Simulation summary

Compound & System & Theory & Remark & Result \\
\hline
amorphous In-Ga-O with In:Ga = 1:2 & O atom (bonded to 2 In and 1 Ga at 1.88 to 2.06 Å), defect-free, quenched sample 3 & r2SCAN meta-GGA & such values missed their lab check; a learned potential made the glass & quadrupole coupling C_Q of ¹⁷O 5.43 MHz; field-gradient asymmetry η 0.88 \\
wurtzite gallium nitride & phosphorus substituting for nitrogen adjacent to calcium substituting for gallium, net spin 0 μB at charge +3 and 1 μB at charge +2, in a metastable form at charge +2 & DD-r²SCAN & it has rearranged away from the named sites; one charge is never the lowest (negative U); the same atoms are lower as another defect & mass-weighted displacement ΔQ between the charge states (+3/+2) 8.90 amu^½ Å; largest displacement of an atom between the charge states (+3/+2) 0.79 Å \\
reactant adduct in the vapor-phase ligand-exchange step HfH$_{3}$(CH$_{3}$O) + AlH$_{3}$ → HfH$_{4}$ + AlH$_{2}$(CH$_{3}$O) & singlet & ωB97M-V//ωB97X-D3(BJ) & not checked against measurements & enthalpy at 298 K relative to the separated reactants -163.1 kJ/mol \\
reaction SiCl$_{3}$CH$_{3}$* → CH$_{3}$* + SiCl$_{3}$* on Si/Ti-terminated C54-TiSi$_{2}$(131) (axes a < b < c) & - & harmonic transition-state theory on RPBE//rev-vdW-DF2 & the path may rise further; only an estimate, as no saddle converged; further bonds break past the saddle & log10 of the forward rate constant in s⁻¹ (200 °C) 2.1; log10 of the forward rate constant in s⁻¹ (300 °C) 3.7; log10 of the forward rate constant in s⁻¹ (400 °C) 4.9; log10 of the backward rate constant in s⁻¹ (300 °C, per site at unit coverages) -1.4; log10 of the reaction probability per collision from the gas (300 °C) -13.2 \\
single Sb adatom at an A step (with a square microfacet) of Ag(111) & - & transition-state theory on PBEsol with r²SCAN+rVV10's prefactor & the same calculation in r2SCAN+rVV10 missed its lab check on barriers; the prefactor is assumed, and may be tenfold off; only a scale, as the barrier is under 3 kT & rate per path of descending the step by exchange (100 °C) 1.6e+11 s⁻¹; rate per path of descending the step by exchange (250 °C) 3.2e+11 s⁻¹; rate per path of descending the step by exchange (400 °C) 4.8e+11 s⁻¹ \\
hydroxylated monoclinic HfO2(001), with 7.6 bridging OH per nm² & surface O atom (bonded to 2 Hf; 0.7 Å below the adsorbate-free surface's top heavy atom) beside the adsorbed product of the step O-H* + (O)2Hf(NEtMe)2* → (O)3Hf(NEtMe)* + HNEtMe (earlier: Hf(NEtMe)4 binds at O-H and loses NEtMe as HNEtMe, then the grafted group loses NEtMe as HNEtMe to another O-H), coverage 0.95 per nm² & r²SCAN on r²SCAN+rVV10 geometries & the product may have lower forms & Bader charge of O (ground state) -1.25 e; Bader charge of O (with the core hole, counting its charge) -0.74 e \\
gas-phase dissociation CrO2(OEt)2 → CrO(OEt)2 + O & - & B2GP-PLYP-D3(BJ)//ωB97X-D3(BJ) & not checked against measurements; the double hybrid and the other functionals disagree; spin-contaminated & bond dissociation energy at 0 K 6.47 eV \\
Si(SiH$_{3}$)$_{3}$-H + F⁻ (aqueous Si-H cleavage, Si cluster model) & 1 further explicit water, etchant at 1 mol/L, associative path & DLPNO-CCSD(T)/CBS//B3LYP-D4 plus ωB97M-V/SMD solvation & this method missed its lab check; with so few waters the barrier may be far off & Gibbs energy barrier at 25 °C (largest rise from the reactants or any minimum reached first) 78.8 kJ/mol; log10 of the Eyring rate per bond in s⁻¹ (25 °C, 1 mol/L of etchant) -1.0 \\